Calculated properties

RhCo$_4$Pt$_3$ (No. 12) | MACE-MPA-0 (machine-learned potential) | lowest optical phonon at the zone centre (negative if imaginary): 60.93 cm⁻¹